CuIn0.5Rh0.5O2 (R-3m), random alloy by HSE06 hybrid DFT -> calculated band gap with SOC 2.46 eV, calculated E_g bowing factor 1.06 eV
InBF4 (Pnma) by r2SCAN meta-GGA -> energy above the ground-state hull 0.0 meV atom⁻¹, atomisation energy per atom 4.74 eV per atom, ρ 3.62 g/cc
Sr2Ge3O8(110) (C2/m), O-terminated, with O and SrGe beneath, from the bulk band edges by HSE06 hybrid DFT -> ionization potential (IP) 7.3 eV
Cu2O3 (Fdd2), F_O, Wyckoff position 8a at (0, 0, 0.08), chemical potentials set by the host's decomposition phases by r²SCAN with HSE06 band edges (remark: further charges may be stable) -> formation energy in the +1 charge state with the Fermi level at the valence band maximum -1.02 eV
Hf4C3N(0001) (R-3m), terminated by half a layer of N, with Hf beneath by r2SCAN meta-GGA -> E_vac − E_F 5.0 eV
WMoSe4 (Cmm2), Se_i, in the growth limit that most favours this defect by r²SCAN+rVV10 with HSE06 band edges (remark: further charges may be stable) -> formation energy in the 0 charge state with the Fermi level at the valence band maximum 3.23 eV, formation energy in the -1 charge state with the Fermi level at the valence band maximum 4.78 eV, formation energy in the -2 charge state with the Fermi level at the valence band maximum 7.14 eV
beta-PbO, La_Pb, in the growth limit that most favours this defect by r²SCAN+rVV10 with HSE06 band edges -> formation energy in the +1 charge state with the Fermi level at the valence band maximum -0.79 eV, formation energy in the 0 charge state with the Fermi level at the valence band maximum 2.17 eV, formation energy in the -1 charge state with the Fermi level at the valence band maximum 5.42 eV
Cu2HgGeSeS3(11-1) (Cm), terminated by half a layer of Hg, with S and Cu beneath, from the bulk band edges by r2SCAN meta-GGA -> ionization potential (IP) 5.0 eV
TiO2, P migration by the interstitial mechanism, rutile, charge +5 by RPA+ on r²SCAN's orbitals (remark: In r2SCAN a form with the displaced host atom further from the guest, or the host further rearranged, lies up to 0.5 eV below the lowest compact form; this method missed its lab check) -> migration energy E_m parallel to [0 0 1] 0.66 eV
tetragonal SiS2 (I-42d), Ti_Si by r²SCAN with HSE06 band edges -> zero-phonon line energy E_ZPL for capture of a hole by the defect with charge -1 2.84 eV, reorganisation energy λ for hole capture by a centre of charge -1 0.32 eV, mean phonon energy E_ph for capture of a hole by the -1 charge state 54 meV, lower bound on the HR factor for hole capture at charge -1 5.9, crossing-point barrier for nonradiative multiphonon hole capture by the center in charge state -1 5.02 eV, photoluminescence peak energy for radiative recombination of a valence-band hole with the defect in charge state -1 2.53 eV
Ca5Pd2Au (I4/mcm), (101) surface, ending in half a plane of Ca over Ca and Pd by r2SCAN meta-GGA -> surface energy per unit area 0.7 J/m2
SrIn3(10-11) (P6_3/mmc), terminated by 2 In, with Sr beneath by r2SCAN meta-GGA -> Δz of surface In (positive away from the slab center) -0.25 Å
TlIn5S6 (P21/m), S migration by the interstitial mechanism, path: the easiest by r²SCAN+rVV10 on a learned potential's paths -> E_mig 1.49 eV
LuFe2Si2(001) (I4/mmm), Lu-terminated, with Si beneath by r2SCAN meta-GGA -> E_vac − E_F 2.7 eV
wadsleyite (Mg2SiO4) (Imma), O vacancy, site 4e at 0 0.25 0.78 by r²SCAN with HSE06 band edges (remark: further charges may be stable) -> number of unpaired electrons in the +2 charge state 0.00, number of unpaired electrons in the +1 charge state 1, number of unpaired electrons in the 0 charge state 0.00
α-UO2(OH)2(111), H-terminated, with O beneath by r²SCAN+rVV10 -> surface energy per unit area 0.6 J/m2